DFT results

crystal & theory & remark & log10 of the forward rate constant in s⁻¹ (200 °C, per site at unit coverages) & log10 of the forward rate constant in s⁻¹ (300 °C, per site at unit coverages) & log10 of the forward rate constant in s⁻¹ (400 °C, per site at unit coverages) & log10 of the backward rate constant in s⁻¹ (300 °C, per site at unit coverages) \\
\hline
reaction CH2CO* + O* → CHCO* + OH* on the Ru(10-11) surface & harmonic transition-state theory on rev-vdW-DF2 & this method missed its lab check on barriers & -0.1 & 2.3 & 4.0 & 4.4 \\